Simulation summary

HSE06 on r²SCAN geometries gives a Ga atom (bonded to 4 O at 1.84 to 1.90 Å) (the lower in coupling of 2 such) in amorphous In-Ga-O with In:Ga = 1:5 (defect-free, quenched sample 5) (remark: such values missed their lab check; a learned potential made the glass) a ⁷¹Ga quadrupole coupling C_Q (eQV_zz/h) of -17.8 MHz.
LAK on r²SCAN geometries predicts that a Ga atom (bonded to 4 O; 2.95 Å from the defect) at interstitial H (charge -1; as H on metal; nearest metals Ga at 1.6 Å, Ga at 1.7 Å, Ga at 2.8 Å, Ga at 3.0 Å and Ga at 3.1 Å) in amorphous Ga-Zn-O with Ga:Zn = 5:1 (remark: such values missed their lab check; a learned potential made the glass; usually not the lowest form at this charge; the sign means little, as η is near 1) has a ⁷¹Ga quadrupole coupling C_Q (eQV_zz/h) of -10.1 MHz.